Computed values

When MgSn2GeO4 [Pm] is calculated with DFT (LDA) (remark: doubtful: the cell and its end members may not have kept one structure), the alloy formation enthalpy from the Amm2 parent compounds MgSn3O4 and MgGe3O4 is 7.794 meV atom⁻¹.